{"compound": "Sr3Bi2 (tristrontium dibismuthide)", "space_group": "#164", "system": "(11-20)-oriented surface, 14.1 Å film", "method": "HSEsol", "ionization energy [eV]": 3.48}
{"compound": "In3Ga2P5(100) surface", "space_group": "#5", "system": "9.0 Å film", "method": "DFT (LDA)", "ionization energy [eV]": 4.71}
{"compound": "Pb3CdSSe3", "system": "neutral Se-on-S antisite in a sheet, 32-atom cell", "method": "DFT-HSE06", "remark": "doubtful", "ionization energy [eV]": 4.86}
{"compound": "Sn3Se2S4", "system": "two-dimensional crystal", "method": "DFT (LDA)", "ionization energy [eV]": 6.59}
{"compound": "CdInPSe(11-20) surface", "space_group": "#160", "system": "4.2 Å film", "method": "r2SCAN+D4", "ionization energy [eV]": 5.82}
{"compound": "Hf3TiSe8", "system": "two-dimensional crystal", "method": "DFT-HSE06", "ionization energy [eV]": 5.98}
{"compound": "K3NbSe2Te2", "space_group": "Fmm2", "system": "(110) surface, 12.1 Å film", "method": "DFT-HSE06", "ionization energy [eV]": 5.62}
{"compound": "Ga4AlP3As2(11-20) surface", "space_group": "#160", "system": "3.9 Å film", "method": "optB88-vdW", "ionization energy [eV]": 5.74}
{"compound": "orthorhombic barium vanadium sulfide(110) surface", "system": "17.2 Å film", "method": "DFT-HSE06", "remark": "doubtful", "ionization energy [eV]": 4.39}
{"compound": "Na2LiRhH6(110) surface", "space_group": "#225", "system": "5.1 Å film", "method": "WC", "ionization energy [eV]": 5.04}
{"compound": "InGaSe3", "space_group": "P21/m", "system": "sheet, 1 layer", "method": "HSE12", "remark": "doubtful", "ionization energy [eV]": 6.53}
{"compound": "BiSbSeTe2", "system": "two-dimensional crystal", "method": "DFT-r2SCAN", "remark": "doubtful", "ionization energy [eV]": 5.34}
{"compound": "TiSn2S2Se4", "space_group": "#12", "system": "two-dimensional crystal, 1 layer", "method": "r2SCAN+SOC", "ionization energy [eV]": 5.95}
{"compound": "SrTeO4 (strontium tellurate)", "space_group": "#15", "system": "(001)-oriented surface, 4.1 Å film", "method": "DFT (LDA)", "ionization energy [eV]": 6.12}
{"compound": "CaLa2ZrO6", "space_group": "R-3", "system": "(10-10) surface, 6.9 Å film", "method": "DFT-PBEsol", "ionization energy [eV]": 5.04}
{"compound": "KCrOsO6", "space_group": "P312", "system": "(11-20) surface, 10.2 Å film", "method": "DFT-r2SCAN", "remark": "not the ground state", "ionization energy [eV]": 5.81}
{"compound": "KHSe3(001) surface", "space_group": "#2", "system": "12.6 Å film", "method": "DFT-PBEsol", "ionization energy [eV]": 4.82}
{"compound": "Ni2PtF8(001) surface", "space_group": "#12", "system": "4.2 Å film", "method": "LDA+U", "remark": "not the ground state", "ionization energy [eV]": 7.66}
{"compound": "zircon-type holmium arsenate(100) surface", "system": "10.6 Å film", "method": "DFT-PBEsol", "ionization energy [eV]": 6.56}
{"compound": "ZnSnF6 (zinc hexafluorostannate)", "space_group": "#148", "system": "(10-10)-oriented surface, 6.0 Å film", "method": "DFT-HSE06", "ionization energy [eV]": 10.22}
{"compound": "HfO2 (hafnium oxide)", "space_group": "#137", "system": "(100)-oriented surface, 5.3 Å film", "method": "DFT-PBEsol", "remark": "doubtful: the cell's symmetry or starting geometry may have kept it from a lower structure", "ionization energy [eV]": 4.62}
{"compound": "Fr2HgF2Cl2", "space_group": "I4/mmm", "system": "(100) surface, 7.4 Å film", "method": "DFT-PBEsol", "ionization energy [eV]": 5.21}
{"compound": "Ti2Pt2InBi(110) surface", "space_group": "#122", "system": "4.4 Å film", "method": "DFT-r2SCAN", "ionization energy [eV]": 4.16}
{"compound": "IrSnSe(100) surface", "space_group": "#14", "system": "11.8 Å film", "method": "DFT-HSE06", "ionization energy [eV]": 4.32}
{"compound": "Ga4Se3S", "space_group": "#12", "system": "two-dimensional crystal, 2 layers", "method": "DFT (LDA)", "ionization energy [eV]": 5.66}
{"compound": "In6Ga2TeSe7", "space_group": "#8", "system": "two-dimensional crystal, 2 layers", "method": "r2SCAN+D4+SOC", "remark": "doubtful", "ionization energy [eV]": 5.61}
{"compound": "ZrSnS4", "system": "two-dimensional crystal", "method": "r2SCAN+D3(BJ)-ATM", "ionization energy [eV]": 6.97}
{"compound": "Sb4S3Te3", "space_group": "#10", "system": "two-dimensional crystal, 3 layers", "method": "vdW-DF-cx", "ionization energy [eV]": 4.99}
{"compound": "K2Li2SnTe4(110) surface", "space_group": "#42", "system": "4.3 Å film", "method": "DFT-r2SCAN", "ionization energy [eV]": 5.45}
{"compound": "SrMg2O3", "space_group": "Immm", "system": "(010) surface, 4.1 Å film", "method": "MVS", "ionization energy [eV]": 5.22}
{"compound": "BaRhO6I", "space_group": "P312", "system": "(11-20) surface, 5.2 Å film", "method": "DFT-PBEsol", "ionization energy [eV]": 5.37}
{"compound": "LiCNS", "space_group": "Pnma", "system": "(010) surface, 9.1 Å film", "method": "N12-SX", "ionization energy [eV]": 6.76}